Simulation summary

SiH4 adsorbed on Mo(110), with half a layer of O in threefold hollows (2×1), coverage 0.89 per nm², intact by r2SCAN+rVV10 (remark: not checked against measurements; at best metastable, as a reacted form is lower in r2SCAN+rVV10) -> adsorption energy, defined as E(adsorbate/surface) − E(surface) − E(free adsorbate) -0.43 eV
Co1 Si1 [#198], Si interstitial (Si(i)) by DFT (PBEsol) (remark: not checked against measurements; its lowest form is Si on Co's site plus Co interstitial) -> E_f,eff (300 °C, stoichiometric composition) 6.41 eV, complex binding energy for Si on Co's site and Co interstitial (> 0 is attractive) 2.13 eV
gas-phase dissociative ionization e⁻ + In(CH2Ph)Cl2 → InCl2 + CH2Ph⁺ + 2 e⁻ by PBE0-D3(BJ)//ωB97X-D3(BJ) (remark: not checked against measurements) -> 0 K thermochemical threshold energy 9.32 eV
HfZrO4 [P21], interstitial B, an ordered alloy by DD-RSH-CAM (remark: a lower state may be missing; a further charge may be stable; this method missed its lab check) -> most positive stable charge 3 e, lowest charge state that is stable -1 e
isolated system of one neutral neon atom and one neutral niobium atom, lowest electronic state found by scalar-relativistic r2SCAN -> highest occupied molecular orbital (HOMO) energy at r = 0.2 Å -2.80 eV, highest occupied molecular orbital (HOMO) energy at r = 0.25 Å -2.89 eV, highest occupied molecular orbital (HOMO) energy at r = 0.3 Å -2.94 eV, highest occupied molecular orbital (HOMO) energy at r = 0.35 Å -2.96 eV, highest occupied molecular orbital (HOMO) energy at r = 0.4 Å -2.97 eV, highest occupied molecular orbital (HOMO) energy at r = 0.45 Å -2.93 eV
adsorbate-free Au(111) surface, ordered monolayer of the alkyne C20H38 (R-C≡CH → RCC* + ½ H2, R = octadecyl), 5.49 molecules per nm², 2 per cell by optB88-vdW on rev-vdW-DF2 geometries (remark: this kind of calculation missed its lab check; such changes were mostly too negative; noisy by about 0.05 eV; without the herringbone reconstruction) -> change in work function after coating (Δφ) -2.17 eV
one added water molecule (whole or as two hydroxyls) in amorphous In-Ga oxide (In:Ga = 1:1), at a site beside a void where it rests at charge 0 as two hydroxyls, with O bonded to Ga at 1.87 Å, In at 2.08 Å, and O bonded to Ga at 2.03 Å, In at 2.17 Å, Fermi level at the conduction band minimum, against water vapour by HSE06 (relaxed in HSE06) (remark: a learned potential made the glass; not checked against measurements, and a related check on crystals missed; without dispersion; one site in one model) -> formation energy in charge state 0 -0.57 eV
bixbyite In2O3 [#206], substitutional Sc on the In site (ScIn), C2-symmetric In site, neutral by HSE06 hybrid DFT -> Sc–O distance to the 2 nearest O neighbors 2.09 Å, force constant k of the Sc–O stretch (2 nearest O atoms) 3.8 eV/Å², distance from Sc to each of its 3rd to 4th closest O neighbors 2.15 Å, radial force constant per pair for the 3rd to 4th shortest Sc–O distances 2.8 eV/Å², scandium–oxygen separation for the 5th to 6th closest neighbouring oxygen atoms 2.20 Å, Sc–O stretching force constant for the 5th to 6th nearest O atoms 1.8 eV/Å²
bare Ru(0001) versus methylated amorphous SiO2 (a model of SiOCH), with 2.8 Si-CH3 and 1.4 OH per nm², initial uptake of bis(ethylcyclopentadienyl)ruthenium after the inhibitor benzaldehyde (100 Pa; a layer with a one-molecule gap in each cell wherever it stays), precursor at 10 Pa by transition-state theory on r2SCAN+rVV10 (no better than guessing on published processes) (remark: this method missed its lab check on sticking probabilities; first steps on ideal surfaces, not a film's selectivity; one patch of a glass that a learned potential made; the slab may have a lower form; this approach missed its lab check on selectivity; uptake on Ru(0001) may be too high; uptake on SiOCH is rough) -> log10 of the ratio of the uptake rate on Ru(0001) to that on SiOCH at 250 °C 18.6, log10 of the ratio of the uptake rate on Ru(0001) to that on SiOCH at 350 °C 15.6
an SnS-type monolayer of SnS, uniform polarization reversal at fixed lattice by RPA@PBEsol on r2SCAN+rVV10 geometries (remark: not checked against measurements; not at this method's own saddle) -> switching energy barrier 91.54 meV per 4-atom cell
H2O2* dissociation to OOH* + H* at the (111) surface of iridium by RPBE//rev-vdW-DF2 (remark: not checked against measurements) -> ΔEr (each adsorbed species calculated separately) 0.01 eV
CH2NH2/θ-CuAl2(001) (Al-terminated) by rev-vdW-DF2 -> shortest adsorbate-to-substrate C–Al bond distance 2.06 Å, shortest adsorbate-to-substrate N–Al bond distance 2.04 Å, internal C-H bond length of the adsorbate 1.10 Å, internal C-N bond length of the adsorbate 1.52 Å, internal N-H bond length of the adsorbate 1.03 Å